Simulation summary

According to rev-vdW-DF2, ZrCpCl2 adsorbed on Al-terminated D023-ZrAl3(110) has a shortest bond from adsorbate Zr to surface Al of 2.90 Å, a shortest bond from adsorbate Cl to surface Al of 2.33 Å, a longest Zr-C bond length within the adsorbate of 2.52 Å, a longest C-C bond length within the adsorbate of 1.43 Å and a longest Zr-Cl bond length within the adsorbate of 2.66 Å.